Simulation summary

WSeTe, two-dimensional crystal, two monolayers stacked with a 180° twist, selenium over hollow sites by PBE+D3(BJ) → binding energy per unit area between the two layers 0.520 J/m^2
CoNiGeSi [Pmn21], m/n superlattice, m = 2, n = 2 by PBE → average volume per atom 13 A^3/atom
WSSe, two-dimensional crystal, two monolayers stacked with a 180° twist, selenium over hollow sites by HSE06 (remark: doubtful) → E_vac − E_VBM 6.1 eV
WTiIr2 [Pmm2] by PBE → calculated bandgap energy 0.0 eV